DFT results

r2SCAN+rVV10 on rescaled PBEsol geometries predicts that the Cd impurity on the (111) surface of nickel (Ni) (Fm$\bar{3}$m) (unreconstructed, with the A step (close-packed, with a square microfacet), on the vicinal (557) surface with terraces 12.0 Å wide, one Cd per 7.3 Å of step, with Cd attached to the step as an adatom) has a magnetic moment of Cd of 0.0 μB.